Simulation summary

When triclinic MgCdHg3O5 (P1) is calculated with DFT (r2SCAN) (remark: doubtful: two programs disagree under PBEsol), the ⟨d_NN⟩ is 2.026 Å and the length of lattice vector b is 5.844 Å.
When rhombohedral PtZrF6 (R-3) is calculated with DFT-PBEsol, the ⟨d_NN⟩ is 2.033 Å and the mean Pt-site bond distance (CN = 6) is 2.178 Å.
We ran DFT-PBEsol on rhombohedral GaInSSe (R3m) (cell parameters taken from ScInSSe) and found that its ⟨d_NN⟩ is 2.674 Å and its mean Ga-site bond distance (CN = 6) is 2.578 Å.
When Na2HgSnS3Te (Cm) (on the lattice of Ag2HgSnS3Te) is calculated with DFT (r2SCAN), the ⟨d_NN⟩ is 2.499 Å and the mean Na-site bond distance (CN = 4) is 2.676 Å.
We ran DFT (r2SCAN) on B3 aluminum monophosphide (under biaxial strain of +1% in the (110) plane, other dimensions fixed) and found that its ⟨d_NN⟩ is 2.382 Å, its smallest first-neighbour distance of aluminum is 2.382 Å and its first-shell Al bond distance (max.) is 2.389 Å.
When tetragonal LuGeTe (P4/nmm) (cell parameters taken from ScGeTe) is calculated with DFT-PBEsol, the ⟨d_NN⟩ is 2.843 Å and the mean Lu-site bond distance (CN = 9) is 2.952 Å.
When trigonal SnSiGe2 (P3m1) (+4.5% strain along [1-100], no Poisson relaxation) is calculated with DFT (r2SCAN), the ⟨d_NN⟩ is 2.497 Å, the smallest first-neighbour distance of tin is 2.609 Å and the first-shell Sn bond distance (max.) is 2.678 Å.
We ran DFT (r2SCAN) on BaTa2F6 (P-31m) (on the lattice of BaV2F6) and found that its ⟨d_NN⟩ is 2.292 Å and its mean Ta-site bond distance (CN = 6) is 2.240 Å.